Calculated properties

Crystal & Case & Theory & Spin magnetic moment within the atom-centered spheres of the AsH at 11.8 fs into the trajectory [μB] & Spin magnetic moment within the atom-centered spheres of the AsH at 23.8 fs into the trajectory [μB] & Spin magnetic moment within the atom-centered spheres of the AsH at 35.8 fs into the trajectory [μB] & Spin magnetic moment within the atom-centered spheres of the AsH at 51.66 fs into the trajectory [μB] & Spin magnetic moment within the atom-centered spheres of the AsH at 69.79 fs into the trajectory [μB] & Spin magnetic moment within the atom-centered spheres of the AsH at 93.94 fs into the trajectory [μB] \\
\hline
GaAs(110) with every top-layer Ga capped by one OH group and every top-layer As capped by one H & recoil ejection of AsH from the surface, single trajectory, recoil energy 8.669 eV, whole AsH group kicked along the outward surface normal, 3 As–Ga bonds to the surface, group's As atom 2.08 Å below the topmost atom, 1.35 nm² cell, 0 K & r2SCAN molecular dynamics & 0.00 & 0.00 & 0.00 & 0.00 & 0.00 & 0.62 \\